Simulation summary

Q: What does r2SCAN meta-GGA give for an antimony atom occupying a vanadium lattice site (Sb_V) in D022 VPt₃ (1 in 8) (remark: doubtful)?
A: The mean density of states in a window of roughly ±0.4 eV centred on EF is 0.831 states/eV per atom, the spin polarization near EF is 24.48 %, the cell spin magnetic moment is 6.01 μ_B and the largest atomic spin magnetic moment is 1.545 μ_B.

Task: estimate the HSE06 hybrid DFT result for a hafnium atom occupying a nickel lattice site (Hf_Ni) in awaruite (Ni₃Fe) (1 in 24).
Answer: mean density of states in a window of roughly ±0.4 eV centred on EF 0.256 states/eV per atom, spin polarization near EF -8.40 % and largest atomic spin magnetic moment 3.479 μ_B

Q: What does HSE03 give for a lead atom occupying a gallium lattice site (Pb_Ga) (site 3 of 4) in Ga₄AlN₂P₃ (#160) (1 in 12)?
A: The mean density of states in a window of roughly ±0.4 eV centred on EF is 0.149 states/eV per atom.

Q: What does GGA-PBEsol give for Zr₃CP (#63)?
A: The mean density of states in a window of roughly ±0.4 eV centred on EF is 0.462 states/eV per atom.

Task: estimate the HSE06 hybrid DFT result for a neutral vacancy on the molybdenum sublattice (V_Mo) (next to 8 Mo and 4 Pt) in Mo₆CoPt (#123) (32-atom cell).
Answer: mean density of states in a window of roughly ±0.4 eV centred on EF 0.754 states/eV per atom

Task: estimate the BLYP result for a lutetium atom occupying a lanthanum lattice site (Lu_La) in CaLaPdCu (#216) (1 in 8).
Answer: mean density of states in a window of roughly ±0.4 eV centred on EF 0.664 states/eV per atom

Q: What does HSE06 hybrid DFT give for SrYMg4Pt2 (Pm)?
A: The mean density of states in a window of roughly ±0.4 eV centred on EF is 0.464 states/eV per atom.

Task: estimate the rVV10 result for CaMg₂Cu₄ (#139).
Answer: mean density of states in a window of roughly ±0.4 eV centred on EF 0.381 states/eV per atom